Computed values

N on O's site in amorphous In-Ga oxide (In:Ga = 1:5), at an O site originally bonded to Ga at 1.80 Å, Ga at 1.85 Å, Ga at 1.95 Å by HSE06 (relaxed in HSE06) (remark: a learned potential made the glass; not checked against measurements, and a related check on crystals missed; one site in one model) -> reaction energy of filling the O vacancy (negative if favourable) (from ½N2, charge 0 when empty and -1 when filled, Fermi level at the conduction band minimum) 0.27 eV, reaction energy of filling the O vacancy (negative if favourable) (from ½N2, charge +2 when empty and -1 when filled, Fermi level at the conduction band minimum) -1.73 eV